DFT results

amorphous InGaZnO₄ with a low mass density of 5.53 g cm⁻³, Zn atom (bonded to 4 O; 3.87 Å from the defect) at an O vacancy holding one H (charge -1; as H on metal; the missing O was bonded to 2 In and 1 Ga; nearest metals In at 1.9 Å, Ga at 1.9 Å, In at 2.1 Å, Zn at 3.9 Å and Zn at 3.9 Å) | HSE06 on r2SCAN geometries (remark: such values missed their lab check; a learned potential made the glass; metals trap two of the electrons, and in HSE06 such forms are almost never as stable as charge +1) | QCC C_Q for Zn-67: 24.6 MHz